LDA predicts that neutral V_Mg (4-fold site) in hexagonal Mg₆YAg₄ [P-6m2] (supercell size: 33 atoms) has a mean density of states in a window of roughly ±0.4 eV centred on EF of 0.421 states/eV per atom.

r²SCAN predicts that Co_Rh in tetragonal HfIrRh₂ [P4/mmm] (site fraction 1/16) has a mean density of states in a window of roughly ±0.4 eV centred on EF of 0.789 states/eV per atom and a spin polarization near the Fermi level of -1.89 %.

HSE06 predicts that neutral V_F (site 1 of 3) in monoclinic AgCu₄F₈ [C2/m] (supercell size: 26 atoms) (remark: doubtful: the average over energy may be far from the value at the Fermi level itself, and can even change the other way) has a mean density of states in a window of roughly ±0.4 eV centred on EF of 0.207 states/eV per atom and a spin polarization near the Fermi level of -98.51 %.

LDA predicts that Ni_Ru in cubic RuPd₇ [Fm-3m] (site fraction 1/4) has a mean density of states in a window of roughly ±0.4 eV centred on EF of 1.628 states/eV per atom.